Simulation summary

CuTaS3 (space group Pnma, orthorhombic) by r2SCAN+rVV10 => net moment 0.0 μB/atom
WOs3B (space group P63/mmc, hexagonal) by r2SCAN => net moment 0.0 μB/atom
Ti2Si (space group Fm-3m, cubic) by PBE => net moment 0.1 μB/atom
AcAsTe (space group Pnma, orthorhombic) by r2SCAN+rVV10 => net moment 0.0 μB/atom
Sr2BN2Br (space group R-3m) by HSE06 => net moment 0.0 μB/atom
cubic PbHfO3 (space group Pm-3m) by HSE06 => net moment 0.0 μB/atom
Ta3I4Cl3 (space group Pa-3) by rev-vdW-DF2 => net moment 0.0 μB/atom
HfRu3B (space group P4/mbm) by r2SCAN => net moment 0.0 μB/atom
SnO (space group I41/a) by PBE => net moment 0.0 μB/atom
CaIn2AsP (space group P-3m1, trigonal) by PBE => net moment 0.0 μB/atom
K2AgF6 (space group I4/mmm) by r2SCAN+rVV10 => net moment 0.0 μB/atom
La4YS4Cl (space group C2/m) by r2SCAN => net moment 0.0 μB/atom
ordered Sr0.5Ca0.5MgAl (space group Imm2, orthorhombic) by r2SCAN => net moment 0.0 μB/atom
K2AgIrCl6 (space group P-3m1, trigonal) by r2SCAN+rVV10 => net moment 0.0 μB/atom
Cs2PbTa2O7 (space group Fmm2, orthorhombic) by r2SCAN => net moment 0.0 μB/atom
Ba3Ti2O7 (space group Fmm2, orthorhombic) by r2SCAN => net moment 0.0 μB/atom